First-principles data

MnNi4V5 (P4/mmm, tetragonal) by DFT-PBEsol -> lowest optical phonon at the zone centre (negative if imaginary) 60.67 cm⁻¹
Ga3S4SbTe2 (Cm, monoclinic) by PET-MAD-S 1.6 (machine-learned potential) -> lowest optical phonon at the zone centre (negative if imaginary) -50.72 cm⁻¹
BiCu3O6 (Cmmm, orthorhombic) by SevenNet-l3i5 (machine-learned potential) -> lowest optical phonon at the zone centre (negative if imaginary) -169.4 cm⁻¹
GeI4Li2 (I4/mmm, tetragonal) by rev-vdW-DF2 -> lowest optical phonon at the zone centre (negative if imaginary) -153.0 cm⁻¹
MnNi4Pd4 (I4/mmm, tetragonal) by SevenNet-0 (machine-learned potential) -> lowest optical phonon at the zone centre (negative if imaginary) 86.70 cm⁻¹
Fe7Si (I4/mmm, tetragonal) by DFT (LDA) -> lowest optical phonon at the zone centre (negative if imaginary) 184.9 cm⁻¹
AgGe2Hf (P4/nmm, tetragonal) by HSE03 -> lowest optical phonon at the zone centre (negative if imaginary) 71.58 cm⁻¹
N4SiY2Zn (I-42m, tetragonal) by DFT-PBEsol -> lowest optical phonon at the zone centre (negative if imaginary) 139.6 cm⁻¹
CaIn2Rh (Cmcm, orthorhombic) by SevenNet-l3i5 (machine-learned potential) -> lowest optical phonon at the zone centre (negative if imaginary) 63.77 cm⁻¹
Hf3LiPtZr3 (R3, rhombohedral) by PET-OMat-S (machine-learned potential) -> lowest optical phonon at the zone centre (negative if imaginary) 48.01 cm⁻¹
Ba2O6PbW (C2/m, monoclinic) by optB88-vdW -> lowest optical phonon at the zone centre (negative if imaginary) 74.66 cm⁻¹
Au3B2 (Imma, orthorhombic) by PET-OMat-S (machine-learned potential) -> lowest optical phonon at the zone centre (negative if imaginary) -39.42 cm⁻¹